First-principles data

crystal	system	functional	remark	isotropic S-33 hyperfine coupling constant of the atom with the largest spin density, charge state +1 [MHz]
S added to a Si dangling bond backed by two C and one N, near the interface between nitrided SiO2 and the (11-20) face of 4H-SiC	0.7 Å into the 4H-SiC from interface 2	hybrid DFT (HSE06)	one site in one model; this method missed its lab check	12.5